{"compound": "Cs2AuP", "space_group": "Cmcm", "method": "PBEsol", "electron effective mass [m₀]": 0.37}